Simulation summary

We ran DFT (r2SCAN) on La₄NiOs₆Pt intermetallic (R3̄m) and found that its incompressibility is 173 GPa.
We ran DFT (PBEsol) on Ti2AlC MAX phase (P63/mmc) and found that its room-temperature resistivity is 11.2 μΩ·cm. Experiment gives Ti2AlC (P63/mmc) a resistivity of 22.6 μΩ cm (298 K, electrical conductivity).